PBEsol gives CdZn3SSe3 (Cm) a transverse elastic wave velocity in the polycrystal of 2.199 km/s and a Debye temperature from elastic constants of 258.5 K.

PBEsol gives Cd2SiGePSbAs2 (P1) a transverse elastic wave velocity in the polycrystal of 2.373 km/s and a Debye temperature from elastic constants of 270.0 K.

PBEsol predicts that Li3AgSr4As4 (I-42m) has a transverse elastic wave velocity in the polycrystal of 2.580 km/s and a Debye temperature from elastic constants of 299.1 K.

MACE-MPA-0 (machine-learned potential) gives TlInPBi (Cc) a transverse elastic wave velocity in the polycrystal of 1.341 km/s and a Debye temperature from elastic constants of 139.7 K.

HSE06 predicts that VMoIrCu (Pmmm) has a transverse elastic wave velocity in the polycrystal of 3.008 km/s and a Debye temperature from elastic constants of 421.6 K.

PBEsol predicts that Zr4AsP3Te2Se2 (P1) has a transverse elastic wave velocity in the polycrystal of 3.365 km/s and a Debye temperature from elastic constants of 407.6 K.

HSE06 predicts that TiIrRhPt (Pmmm) has a transverse elastic wave velocity in the polycrystal of 3.417 km/s and a Debye temperature from elastic constants of 466.3 K.

PBEsol predicts that InGaY4N6 (Cm) has a transverse elastic wave velocity in the polycrystal of 2.862 km/s and a Debye temperature from elastic constants of 383.3 K.

PBEsol gives MgZn2S2Te (Imm2) a transverse elastic wave velocity in the polycrystal of 2.308 km/s and a Debye temperature from elastic constants of 270.6 K.

SevenNet-0 (machine-learned potential) gives BaSr5O2S4 (Cm) a transverse elastic wave velocity in the polycrystal of 2.575 km/s and a Debye temperature from elastic constants of 291.6 K.

PET-OMat-S (machine-learned potential) predicts that Sc2TaTi3Fe6 (I4mm) has a transverse elastic wave velocity in the polycrystal of 3.289 km/s and a Debye temperature from elastic constants of 455.0 K.

r2SCAN gives Mg2BC2 (I4/mmm) a transverse elastic wave velocity in the polycrystal of 4.515 km/s and a Debye temperature from elastic constants of 666.7 K.